First-principles data

crystal & symmetry & case & method & N$_v$*K* (n-type, 10¹⁹ cm⁻³, 900 K) & peak σS² along the most favorable axis relative to σS² along the least favorable axis at equal n-type doping (900 K) & complexity factor at 900 K under 10¹⁹ cm⁻³ hole doping & best-to-worst-axis S²σ ratio at 900 K, at the hole concentration that maximizes the best-axis S²σ \\
\hline
Cu2ZnTiTe4 (copper zinc titanium telluride) & P31 & temperature: 900, doping: 19 & r2SCAN & 0.2 & 1.4 & 0.7 & 2.4 \\